Computed values

At the PBE0-D4//rev-vdW-DF2 level, gaseous Ga2(C8H15N2)2(Et)4 in the saturated vapor over solid Ga2(C8H15N2)2(Et)4 (C8H15N2 has SMILES CCC(C)N=C1CCC[N-]1) (hypothetical P21/c molecular crystal with 2 formula units in the primitive cell, packing taken from the Al analog) (remark: the same calculation in rev-vdW-DF2 missed its lab check on differences between like compounds; melting and decomposition are ignored; this method overstates metal-organics' vapor pressures, on average over tenfold) shows a gas-phase mole fraction at the 1 Torr saturation temperature of 0.00035.
At the PBE0-D4//rev-vdW-DF2 level, gaseous Ta4Cl16F4 in the saturated vapor over solid Ta4Cl16F4 (I-4 phase, molecular solid, 1 formula unit in each primitive cell) (remark: the same calculation in rev-vdW-DF2 missed its lab check on differences between like compounds; melting and decomposition are ignored) shows a gas-phase mole fraction at the 1 Torr saturation temperature of 0.00021.
According to PBE0-D4//rev-vdW-DF2, gaseous Cd2Cl4 in the saturated vapor over solid CdCl2 (layered structure, space group R-3m, 1 formula unit per primitive cell) (remark: the same calculation in rev-vdW-DF2 missed its lab check on differences between like compounds; melting and decomposition are ignored) has a gas-phase mole fraction at the 1 Torr saturation temperature of 0.0039.
According to rev-vdW-DF2, gaseous Ga2(NiPr2)2H4 in the saturated vapor over solid Ga2(NiPr2)2H4 (molecular crystal, space group C2/c, 2 formula units per primitive cell, hypothetical packing copied from the Al analogue) (remark: this method missed its lab check on differences between like compounds; melting and decomposition are ignored; this method overstates metal-organics' vapor pressures, on average over tenfold; a very soft mode may overstate the entropy and pressure; this functional's sublimation energies depend on the pseudopotentials) has a gas-phase mole fraction at the 1 Torr saturation temperature of 0.56.
According to rev-vdW-DF2, gaseous Sn2F4 in the saturated vapor over solid Sn2F4 (molecules joined by long bonds, space group C2/c, 4 formula units per primitive cell) (remark: this method missed its lab check on differences between like compounds; melting and decomposition are ignored; this functional's sublimation energies depend on the pseudopotentials) has a gas-phase mole fraction at the 1 Torr saturation temperature of 0.53.
At the r²SCAN+rVV10//rev-vdW-DF2 level, gaseous Zn2(C8H18NO)2(Et)2 in the saturated vapor over solid Zn2(C8H18NO)2(Et)2 (C8H18NO has SMILES CC(CN(C)C)C(C)(C)[O-]) (molecular crystal, space group P21/c, Z = 2 in the primitive cell) (remark: the same calculation in rev-vdW-DF2 missed its lab check on differences between like compounds; melting and decomposition are ignored) shows a gas-phase mole fraction at the 1 Torr saturation temperature of 1.
At the r²SCAN-D4//rev-vdW-DF2 level, gaseous ZrC10H27N3Si in the saturated vapor over solid Zr2(C6H15NSi)2(NMe2)4 (C6H15NSi has SMILES CC(C)(C)[Si](C)(C)[N-2]) (molecular crystal, space group P21/c, Z = 2 in the primitive cell) (remark: the same calculation in rev-vdW-DF2 missed its lab check on differences between like compounds; melting and decomposition are ignored; this method overstates metal-organics' vapor pressures, on average over tenfold; a very soft mode may overstate the entropy and pressure) shows a gas-phase mole fraction at the 1 Torr saturation temperature of 3.2e-26.
According to rev-vdW-DF2, gaseous AlC6H13O3 in the saturated vapor over solid Al2(C4H7O3)2(Me)4 (C4H7O3 has SMILES COC(=O)C(C)[O-]) (hypothetical P21/c molecular crystal with 2 formula units in the primitive cell, packing taken from the Ga analog) (remark: this method missed its lab check on differences between like compounds; melting and decomposition are ignored; this method overstates metal-organics' vapor pressures, on average over tenfold; this functional's sublimation energies depend on the pseudopotentials) has a gas-phase mole fraction at the 1 Torr saturation temperature of 0.074.
According to r²SCAN+rVV10//rev-vdW-DF2, gaseous MoCl4O in the saturated vapor over solid Mo2O2Cl8 (P-1 phase, molecular solid, 1 formula unit in each primitive cell) (remark: the same calculation in rev-vdW-DF2 missed its lab check on differences between like compounds; melting and decomposition are ignored) has a gas-phase mole fraction at the 1 Torr saturation temperature of 1.
At the r²SCAN+rVV10//rev-vdW-DF2 level, gaseous Mo2(O2CCF3)4 in the saturated vapor over solid Mo2(O2CCF3)4 (P-1 phase, molecular solid, 1 formula unit in each primitive cell) (remark: the same calculation in rev-vdW-DF2 missed its lab check on differences between like compounds; melting and decomposition are ignored; a very soft mode may overstate the entropy and pressure) shows a gas-phase mole fraction at the 1 Torr saturation temperature of 1.
According to r²SCAN+rVV10//rev-vdW-DF2, gaseous Ta2(OiPr)8(OMe)2 in the saturated vapor over solid Ta2(OiPr)8(OMe)2 (P-1 phase, molecular solid, 1 formula unit in each primitive cell) (remark: the same calculation in rev-vdW-DF2 missed its lab check on differences between like compounds; melting and decomposition are ignored; a very soft mode may overstate the entropy and pressure) has a gas-phase mole fraction at the 1 Torr saturation temperature of 0.099.
According to r²SCAN+rVV10//rev-vdW-DF2, gaseous AlC3Cl2H9OSi in the saturated vapor over solid Al2(OSiMe3)2Cl4 (molecular crystal, space group P21/c, 2 formula units per primitive cell) (remark: the same calculation in rev-vdW-DF2 missed its lab check on differences between like compounds; melting and decomposition are ignored) has a gas-phase mole fraction at the 1 Torr saturation temperature of 6.6e-15.